{"formula": "bare monoclinic-phase HfO2 (001) substrate", "case": "C atom (in C3H10NSi; bonded to 3 H and Si; one of 3 alike) of reacted SiMe3(NHSiMe3) (split into C3H10NSi (on Hf) and C3H9Si (on O)), adsorbed at an areal density of 0.95/nm²", "xc": "PBEsol ΔSCF on r²SCAN+rVV10 geometries", "remark": "not checked against measurements; the surface is metastable, as it has a lower form; other products may be lower", "core-level C 1s binding-energy shift (relative to C bonded to 3 H and Si in gaseous SiMe3(NHSiMe3)) [eV]": -0.52}
{"formula": "hydroxylated α-cristobalite SiO2(101) (single silanols, 4.9 OH/nm²)", "case": "C atom (in C6H17HfN2O2; bonded to 3 H and N; one of 2 alike) of the adsorbed product of the step O-Hf(NEtMe)3* + H2O2 → O-Hf(NEtMe)2(OOH)* + HNEtMe (earlier: Hf(NEtMe)4 binds at O-H and loses NEtMe as HNEtMe), adsorbed at an areal density of 0.61/nm²", "xc": "PBEsol ΔSCF on r²SCAN+rVV10 geometries", "remark": "not checked against measurements; the product may have lower forms", "C 1s binding-energy shift relative to gas-phase Hf(NEtMe)4 (C bonded to 3 H and N), averaged over 4 atoms of this kind [eV]": -0.17}